Computed values

CoPtNiSi6 (P3m1, trigonal), neutral V(Pt), relative to the pure elements, supercell of 36 atoms by LAK (remark: doubtful: it includes the strain energy of another functional's geometry) → formation energy 3.09 eV
alpha-cristobalite SiO2 (P41212), Nb substituting for Si, 25% Nb by LDA → net spin moment of the cell 1 μB, largest spin moment on one atom 0.593 μB
Hf4InTe8 (R-3m), neutral Te interstitial, 52-atom cell by optB88-vdW → density of states within about 0.4 eV of the Fermi level 0.359 states/eV per atom
Hf3Zr2S9Te, Bi substituting for S (site 3 of 9) in a sheet, 1 in 18 by HSE06 → calculated widest gap near the Fermi level 0.205 eV, calculated gap between filled and empty levels 0.000 eV
MnPtF6 (R-3), (10-10) surface, 6.0 Å film by HSE06 (remark: not the ground state) → largest spin moment on one atom 3.817 μB
YRuAl11 (C2/m, monoclinic), Sr(Y), 1 of 4 replaced by PBEsol → density of states within about 0.4 eV of the Fermi level 0.406 states/eV per atom
Ca3AlO (Pm-3m, cubic) by WC → density of states within about 0.4 eV of the Fermi level 0.570 states/eV per atom
PdGeS2Se (C2/m, monoclinic), O(S) (2-fold site), 1 of 12 replaced by HSE06 (remark: doubtful: it includes the strain energy of another functional's geometry) → substitution energy -1.45 eV
In4Se3S (Pm, monoclinic), 2D sheet, 1L by HSE12 → calculated band gap 2.70 eV
RbNa5As2(010) surface (Immm, orthorhombic), film 8.9 angstroms in thickness by PBEsol → ionization energy 2.62 eV
Bi2Sb4SeTe8, neutral Se(Sb) (site 3 of 4) in a sheet, relative to the pure elements, supercell of 30 atoms by LDA (remark: doubtful: it includes the strain energy of another functional's geometry) → formation energy 1.26 eV
GdS2(001) surface (P21/c, monoclinic), film 7.8 angstroms in thickness by PBEsol → calculated band gap 1.48 eV